β-Si3N4(0001) surface terminated with 6.0 NH2 and 6.0 NH per nm², band of the antisymmetric Si-O stretch of O bonded to C and Si (one mode per cell) at the reacting site after the step N-H* + SiPh(OMe)3 → N-SiPh(OMe)2* + MeOH, supercell cross-section 1.5 nm² by PBEsol (remark: not checked against measurements; the product may have lower forms; rough, from few k-points) => infrared intensity (per cell, summed over both in-plane directions) 210 km/mol
α-cristobalite SiO2(101) surface with 4.9 single silanol groups per nm², band of the O-H stretch of OH bonded to Hf (the higher in wavenumber of 2 such; one mode per cell) at the reacting site after the step Hf-O-H* + SiMe3(NMe2) → Hf-O-SiMe3* + HNMe2 (earlier: HfCl4 binds at O-H and loses Cl as HCl, then H2O replaces the grafted group's Cl with OH, releasing HCl (three times)), supercell cross-section 1.6 nm² by PBEsol (remark: not checked against measurements; another conformer than in r2SCAN+rVV10; a dipole slope is far from the other methods'; the product may have lower forms; rough, from few k-points) => infrared intensity (per cell, summed over both in-plane directions) 140 km/mol
Si(001)-2×1 with adsorbed H on all spectator sites, band of the Si-Si stretch of SiH3 bonded to Si (mixed with the motion of the slab's own bonds; one mode per cell) at the reacting site after the step Si2H6(g) → Si2H5* + H* (at the two atoms of one dimer (bare Si and bare Si)), supercell cross-section 2.4 nm² by r2SCAN+rVV10 (remark: not checked against measurements; the product may have lower forms) => infrared intensity (per cell, field normal to the surface) 0.0 km/mol
a-InGaZnO4 terminated by OH at an areal density of 6.9 nm⁻², band of the Si-O stretch of O bonded to Ga and Si (mixed with the Ga-O stretch of O bonded to Ga and Si; one mode per cell) at the reacting site after the step O-H* + SiH3(NiPr2) → O-SiH3* + HNiPr2, supercell cross-section 1.2 nm² by rev-vdW-DF2 (remark: not checked against measurements; one small patch, and a learned potential made the glass; the product may have lower forms) => infrared intensity (per cell, field normal to the surface) 16 km/mol
hydroxylated (001)-oriented monoclinic HfO2 surface with 7.6 × 10¹⁴ bridging OH/cm², band of the antisymmetric Hf-O stretch of O bonded to three Hf (mixed with the skeletal bend at Hf bonded to three Cl and three O; the lower in wavenumber of 2 such; one mode per cell) at the reacting site before the step O-H* + O-HfCl3* → (O)2HfCl2* + HCl (earlier: HfCl4 binds at O-H and loses Cl as HCl; one surface proton had also moved), supercell cross-section 1.1 nm² by r2SCAN+rVV10 (remark: not checked against measurements; less sure, as it couples to atoms that were held) => infrared intensity (per cell, field normal to the surface) 22 km/mol